First-principles data

Q: What does DFT (r2SCAN) give for ZrTa7C4 (Pm)?
A: The mean Zr-site bond distance (CN = 3) is 2.271 angstrom.